| Crystal | Space group | Method | Result |
|---|---|---|---|
| SrLaCuS3 | Cmcm | r2SCAN meta-GGA | a 4.054 Å; b-axis length 12.97 Å; cell length c 10.86 Å; density 4.495 g/cc; avg. NN distance r_NN 2.551 Å; shortest La nearest-neighbour distance 2.867 Å |
| Ta2W4C3N3 | P3m1 | PET-OMat-S (machine-learned potential) | ΔE_f -0.42 eV/atom |
| PdCoNi4 | Pmmm | DFT (PBEsol) | density of states N(E) averaged over approximately E_F ± 0.2 eV 1.321 states/eV per atom; spin polarisation of the electronic states near the Fermi level -75.20 %; largest atomic spin magnetic moment 1.779 μ_B |
| CaYAg2Ga4 | Amm2 | MS0 | density of states N(E) averaged over approximately E_F ± 0.2 eV 0.302 states/eV per atom |